DFT results

According to r2SCAN+rVV10, an isolated HF molecule on defect-free, free-standing hexagonal bilayer SiO2 has a ZPE corr. at the pass-through TS vs. free gas of 0.078 eV.

According to r2SCAN+rVV10, free-standing porous graphene (ten atoms of two edge-sharing hexagons removed, all 8 rim atoms singly H-terminated) with one H2O molecule on it has a ZPE corr. at the pass-through TS vs. free gas of 0.049 eV.

At the r2SCAN+rVV10 level, one Ne atom on free-standing graphene with a 21.8° tilt boundary of pentagons and heptagons shows a ZPE corr. at the pass-through TS vs. free gas of 0.108 eV.